PBE0-D3(BJ)//ωB97X-D3(BJ) run on gaseous Ru(N2)⁻, doublet, anion of: (dinitrogen)ruthenium finished: electronic energy of the quartet relative to the doublet = 0.23 eV
B2GP-PLYP-D3(BJ)//ωB97X-D3(BJ) run on gaseous RuOBr2⁺, doublet, cation of: dibromooxoruthenium (remark: spin-contaminated) finished: electronic energy of the quartet relative to the doublet = 0.21 eV
ωB97M-V//ωB97X-D3(BJ) run on gaseous IrF2Cl⁻, doublet, anion of: chlorodifluoroiridium (remark: a ground state's spin is unsure) finished: electronic energy of the quartet relative to the doublet = 0.07 eV
ωB97M-V//ωB97X-D3(BJ) run on gaseous MoCp(OH)2, name: (cyclopentadienyl)dihydroxomolybdenum (remark: a ground state's spin is unsure) finished: electronic energy of the quartet relative to the doublet = 0.06 eV
PBE0-D3(BJ)//ωB97X-D3(BJ) run on gaseous La(iPrCp)⁻, doublet, anion of: (isopropylcyclopentadienyl)lanthanum finished: electronic energy of the quartet relative to the doublet = 0.35 eV
B2GP-PLYP-D3(BJ)//ωB97X-D3(BJ) run on gaseous Mo(NtBu)Cl2⁻, doublet, anion of: (tert-butylimido)dichloromolybdenum (remark: a ground state's spin is unsure) finished: electronic energy of the quartet relative to the doublet = 0.21 eV
r2SCAN-D4//ωB97X-D3(BJ) run on gaseous RhO3, name: rhodium trioxide finished: electronic energy of the quartet relative to the doublet = 0.46 eV
B2GP-PLYP-D3(BJ)//ωB97X-D3(BJ) run on gaseous RuCl3(OH)⁺, doublet, cation of: trichloro(hydroxo)ruthenium finished: electronic energy of the quartet relative to the doublet = 0.36 eV
r2SCAN-D4//ωB97X-D3(BJ) run on gaseous MoCp(NH2)⁻, doublet, anion of: amido(cyclopentadienyl)molybdenum finished: electronic energy of the quartet relative to the doublet = 0.17 eV
B2GP-PLYP-D3(BJ)//ωB97X-D3(BJ) run on gaseous Zr(MeCp)(OMe)⁻, doublet, anion of: methoxo(methylcyclopentadienyl)zirconium (remark: a ground state's spin is unsure; spin-contaminated) finished: electronic energy of the quartet relative to the doublet = 0.06 eV
r2SCAN-D4//ωB97X-D3(BJ) run on gaseous RuCl3Br⁺, doublet, cation of: bromotrichlororuthenium finished: electronic energy of the quartet relative to the doublet = 0.16 eV
PBE0-D3(BJ)//ωB97X-D3(BJ) run on gaseous Ir(NMe2)⁻, doublet, anion of: (dimethylamido)iridium finished: electronic energy of the quartet relative to the doublet = 0.20 eV
r2SCAN-D4//ωB97X-D3(BJ) run on gaseous Ru(Me-amd)2⁺, doublet, cation of: bis(N,N'-dimethylacetamidinato)ruthenium (remark: a ground state's spin is unsure) finished: electronic energy of the quartet relative to the doublet = -0.07 eV
PBE0-D3(BJ)//ωB97X-D3(BJ) run on gaseous IrF2(OH)⁺, doublet, cation of: difluoro(hydroxo)iridium finished: electronic energy of the quartet relative to the doublet = 0.26 eV
ωB97M-V//ωB97X-D3(BJ) run on gaseous TiCl(OMe)⁻, doublet, anion of: chloro(methoxo)titanium finished: electronic energy of the quartet relative to the doublet = 0.47 eV
ωB97M-V//ωB97X-D3(BJ) run on gaseous NiH(dmap)⁺, doublet, cation of: (1-dimethylamino-2-propoxo)hydridonickel finished: electronic energy of the quartet relative to the doublet = 0.42 eV